{"compound": "decomposition HCOOH* → HCO* + OH* at 1.3 (Cp) nm⁻² precoverage on Ru(0001)", "system": "supercell area of 1.59 nm²", "method": "harmonic transition-state theory on RPBE//rev-vdW-DF2", "remark": "any barrier to entering the layer is left out", "base-10 logarithm of the reaction probability per incident gas molecule at 300 °C, if not blocked by the layer": -8.4}